compound & system & functional & remark & result \\
\hline
gas-phase reaction Ti(iPr)(OMe)3 → Ti(OMe)3 + iPr & - & a collision-limit estimate on ωB97M-V//PBE0-D3(BJ) & not checked against measurements & log10 of an upper bound on the high-pressure rate constant in s⁻¹ (200 °C) -1.6; log10 of an upper bound on the high-pressure rate constant in s⁻¹ (300 °C) 2.2; log10 of an upper bound on the high-pressure rate constant in s⁻¹ (400 °C) 4.9 \\
transition state in the aqueous oxidation of the Ge-Ge bond of GeH2-Ge on an edge of a ten-atom cage cut from germanium and capped with H, as on a (100) face (a cluster model of germanium) by H2O2 & 3 further explicit waters, etchant at 1 mol/L, one-step oxidation; at this point: 2 Ge-O bonds form, Ge-Ge breaks, O-O breaks and H transfer & ωB97M-V/SMD//B3LYP-D4 & probably too high, as this functional overestimates saddles with a long O-O bond & Ge-Ge Wiberg bond order (bond to the leaving group) 0.67; intrinsic atomic orbital charge on the central Ge 0.27 e; intrinsic atomic orbital charge on the leaving Ge 0.15 e; Ge-O Wiberg bond order (forming bond) 0.24 \\